DFT results

Q: What does r2SCAN meta-GGA give for Sc4PdPt2 (R-3m)?
A: The modulus of rigidity is 45.0 GPa, the modulus of elasticity is 120 GPa, the Poisson's coefficient ν is 0.33, the ρ_calc is 8.21 g/cc, the K is 117 GPa and the elastic anisotropy index Aᵁ is 0.24.